Simulation summary

Q: What does r²SCAN give for Ba2ZrNbO6 in P4/mmm, No. 123?
A: The volume per atom is 14.3 Å³/atom.

Task: estimate the HSE06+D3(BJ) result for C3H6N8 in P-1, No. 2 (at p = 2 GPa).
Answer: theoretical minimum direct band gap 5.283 eV

Q: What does HSE give for Hf2ZrCo4Ge2Si2 in Immm?
A: The theoretical energy gap is 0.00 eV.

Q: What does r²SCAN give for Sc2H2FBr3 in P3m1?
A: The theoretical energy gap is 3.35 eV.

Task: estimate the MACE-MPA-0 (machine-learned potential) result for TaNb2Ru8Co in Cm, No. 8 (ε_biax = -1.5% in the (001) plane, all other strains zero).
Answer: E_strain 13.08 meV atom⁻¹ and mean in-plane stress (negative in compression) -9.947 GPa

Task: estimate the WC result for In3LaAs2 in P-3m1.
Answer: average DOS within approximately ±0.2 eV of the Fermi level 0.528 states/eV per atom

Task: estimate the vdW-DF3-opt2 result for NOBr in Pnma, No. 62.
Answer: volume per atom 19.6 Å³/atom

Q: What does r2SCAN+rVV10 give for Cr2AlInSe6 in Cm (no spin)?
A: The energy difference ΔE relative to the ferromagnetically initialised solution is 2154 meV per Cr atom.

Task: estimate the RS-DDH result for Cd2SeTe in P3m1 (+3% shear strain between [0001] and [11-20]).
Answer: theoretical minimum direct band gap 1.076 eV

Q: What does EAM (force field) give for TiWPt2Al4 in Pmm2 (-2% biaxial strain in the (001) plane) (remark: doubtful: it relaxed to a cell whose proportions differ from the given one's by over 8%)?
A: The E_strain is 5.132 meV atom⁻¹ and the mean in-plane stress (negative in compression) is -2.517 GPa.

Q: What does r²SCAN give for GeSi2 in P-3m1, No. 164 (+1.2% biaxial strain parallel to (0001))?
A: The theoretical minimum direct band gap is 0.615 eV.

Q: What does HSE give for Ru2AgNiAl4 in P4mm, No. 99?
A: The average DOS within approximately ±0.2 eV of the Fermi level is 0.280 states/eV per atom, the Hill-averaged shear modulus GH is 85.75 GPa, the VRH Young's modulus is 217.6 GPa, the C11 is 293.2 GPa, the C12 is 115.7 GPa and the C13 is 108.5 GPa.